The (100) surface of BaVAs2O8 in C2/m (8.2 Å film) was studied in HSE12s, where its largest spin moment on one atom equals 0.261 μB.
Ca3PBr3 in Pm-3m was studied in DFT (r2SCAN), where its Poisson's ratio (Hill average) equals 0.226, its longitudinal speed of sound in a polycrystal equals 4.862 km/s, its transverse speed of sound in a polycrystal equals 2.892 km/s and its elastic Debye temperature equals 310.5 K.
Within DFT (PBEsol), Ca2BiPO6 in Cmc21, No. 36 is found to have a mean electron effective mass of 0.93 electron masses.
Within rev-vdW-DF2, the (100) face of TaNb2Si2 (tantalum niobium silicide) in P4/mbm, No. 127 (13.4 Å film) is found to have a density of states within about 0.2 eV of the Fermi level of 0.590 states/eV per atom.
A cesium substitutional on barium (Cs_{Ba}) in Ba-Pt-Bi compound BaPtBi in P-6m2, No. 187 (1 in 8) was studied in DFT (PBEsol), where its density of states within about 0.4 eV of the Fermi level equals 0.591 states/eV per atom.
YbCuSb in P63mc was studied in DFT (PBEsol), where its lattice constant a equals 4.456 Å, its lattice constant c equals 7.220 Å, its density equals 9.585 g/cm³, its mean distance to the nearest neighbour equals 2.728 Å and its shortest distance between two atoms equals 2.632 Å. Experiment gives YbCuSb (P63mc) a = 4.452, c = 7.995 Å (GaGeLi type).
Within hybrid DFT (HSE06), Na substituting for Ti in BaTiO3 in Amm2 (1 in 8) is found to have a net spin moment of the cell of 3 μB.
The (11-20) face of CsBr3 (cesium bromide) in R-3m, No. 166 (9.6 Å film) was studied in DFT (r2SCAN), where its electron affinity equals 4.37 eV.
Within optB88-vdW, the (11-20) face of TaVB4 (tantalum vanadium boride) in P6/mmm, No. 191 (6.1 Å film) is found to have a density of states within about 0.2 eV of the Fermi level of 0.268 states/eV per atom.
LiAgPbMnCl6 in R3 was studied in DFT (r2SCAN), where its net magnetic moment equals 0.50 μB per atom.
Within DFT (r2SCAN), Sc4GaN5 (scandium gallium nitride) in Immm, No. 71 is found to have a formation energy of -1.78 eV per atom.
The neutral calcium vacancy (V_{Ca}) in Ca2Pd4Ga3Sb (calcium palladium gallium antimonide) in P-4m2, No. 115 (30-atom cell) was studied in DFT (r2SCAN), where its density of states within about 0.4 eV of the Fermi level equals 0.421 states/eV per atom.
Within DFT (PBEsol), the (11-20) surface of Ni3CuAl3 in R3m (5.3 Å film) is found to have a density of states within about 0.2 eV of the Fermi level of 1.026 states/eV per atom, a spin polarisation near the Fermi level of -38.75 % and a largest spin moment on one atom of 0.653 μB.
The (11-20) face of Ir-Rh-Pt compound IrRh2Pt in R-3m, No. 166 (8.1 Å film) was studied in DFT (PBEsol), where its surface energy equals 2.85 J/m².
the Mn-Ru-Ga compound MnRu5Ga4 in P4/mmm, No. 123 was studied in DFT (r2SCAN), where its density of states within about 0.2 eV of the Fermi level equals 0.654 states/eV per atom, its spin polarisation near the Fermi level equals 31.73 % and its largest spin moment on one atom equals 3.273 μB.
Ge substituting for Mg in LiNbO3-type MgTiO3 in R3c (1 in 8) was studied in DFT (r2SCAN), where its theoretical gap between filled and empty levels equals 1.618 eV.
alpha-P3N5 in C2/c, No. 15 was studied in r2SCAN0, where its theoretical widest gap near the Fermi level equals 6.151 eV and its theoretical gap between filled and empty levels equals 6.151 eV. As measured, P3N5 (amorphous) has an optical gap of 5.1 eV (film, approximate value).
The (101) face of Fe-Pt-Zn compound FePt4Zn in P4/mmm, No. 123 (10.6 Å film) was studied in hybrid DFT (HSE06) (remark: doubtful: it includes the strain energy of another functional's geometry), where its surface energy equals 1.78 J/m².
Within DFT (LDA), the La-Ga-Al compound La2GaAl7 in P4mm, No. 99 is found to have a density of states within about 0.4 eV of the Fermi level of 0.451 states/eV per atom.
Within AM05, Sb3Te4 in Cmmm, No. 65 is found to have a density of states within about 0.4 eV of the Fermi level of 0.385 states/eV per atom.
Within r2SCAN+D3(BJ), Ti2ZrMoC4 (titanium zirconium molybdenum carbide) in R3m, No. 160 is found to have a formation energy of -0.79 eV per atom.
NiCu5 in Amm2 was studied in DFT (PBEsol), where its density of states within about 0.2 eV of the Fermi level equals 0.459 states/eV per atom.
Rb2P2MnS6(010) surface in P21/c, No. 14 (6.1 Å film) was studied in DFT (r2SCAN), where its largest spin moment on one atom equals 4.498 μB.
A neutral C interstitial in HfAs in R3m (28-atom cell, Hf-rich) was studied in optB88-vdW (remark: doubtful: it includes the strain energy of another functional's geometry), where its formation energy equals 2.69 eV.